Simulation summary

Within WC, cadmium platinum hydride (CdPtH6) (R-3) is found to have a formation enthalpy of -0.02 eV/atom. magnesium cadmium tin sulfide (MgCdSnS3) (P3m1) was studied in HSEsol, where its theoretical VBM–CBM gap equals 1.16 eV.